DFT results

PBE predicts that a (100)-oriented LiFeAs surface (space group #129) (film thickness 7.5 Å) (remark: doubtful) has a surface formation energy of 1.42 J m-2.

PBEsol predicts that a (11-20)-oriented ordered Ca0.5Ba0.5S surface (space group #166) (film thickness 8.5 Å) has a surface formation energy of 0.75 J m-2.

PBEsol gives a (010)-oriented Au3Ag surface (space group #12) (film thickness 8.6 Å) a surface formation energy of 1.21 J m-2.

PET-OMat-S+D3(BJ) (machine-learned potential) gives a (001)-oriented NaSi2 surface (space group #213) (film thickness 4.8 Å) a surface formation energy of 0.75 J m-2.

PBEsol gives a (010)-oriented ordered Ta0.5Nb0.5As0.5P0.5 surface (space group #44) (film thickness 5.1 Å) (remark: doubtful: it includes the strain energy of another functional's geometry) a surface formation energy of 2.81 J m-2.

PBE predicts that a (111)-oriented cubic K2PtBr6 surface (space group #225) (film thickness 6.1 Å) has a surface formation energy of 0.05 J m-2.

LDA (VWN) gives a (100)-oriented rutile-type SiO2 surface (film thickness 10.6 Å) (remark: doubtful: it includes the strain energy of another functional's geometry) a surface formation energy of 1.61 J m-2. Measurements on SiO2 (amorphous) find a mean surface energy of 0.259 J/m² (296 K, surface in air, HF solution calorimetry).

RPBE gives a (010)-oriented LiBC5 surface (space group #38) (film thickness 3.8 Å) (remark: doubtful: it includes the strain energy of another functional's geometry) a surface formation energy of 3.32 J m-2.

MACE-MPA-0 (machine-learned potential) gives the (001) surface of NiSi (space group Pmmn) (18.7 Å film) (remark: doubtful) a surface formation energy of 1.90 J m-2.

PET-MAD-S 1.6 (machine-learned potential) predicts that a (001)-oriented ordered PtGe0.5Si0.5 surface (space group #4) (film thickness 16.3 Å) (remark: doubtful) has a surface formation energy of 0.86 J m-2.

PET-OMat-S (machine-learned potential) predicts that the (100) surface of tetragonal Fe2As (space group P4/nmm) (5.5 Å film) has a surface formation energy of 1.44 J m-2.

PBE gives a (100)-oriented PdSn surface (space group #62) (film thickness 6.2 Å) a surface formation energy of 1.02 J m-2.

PET-OMat-S+D3(BJ) (machine-learned potential) gives a (10-10)-oriented MgLiP surface (space group #189) (film thickness 17.0 Å) a surface formation energy of 1.35 J m-2.

PBEsol gives a (0001)-oriented TaGeSi surface (space group #153) (film thickness 11.1 Å) a surface formation energy of 2.29 J m-2.

PET-OMat-S (machine-learned potential) gives a (001)-oriented Ni3Sn2Sb2 surface (space group #12) (film thickness 10.2 Å) a surface formation energy of 0.68 J m-2.

RPBE predicts that a (001)-oriented α-Cr surface (film thickness 10.0 Å) (remark: doubtful: it includes the strain energy of another functional's geometry) has a surface formation energy of 3.43 J m-2. Experiment gives Cr (Im-3m) a mean surface energy of 2.3 J/m² (solid at melting point).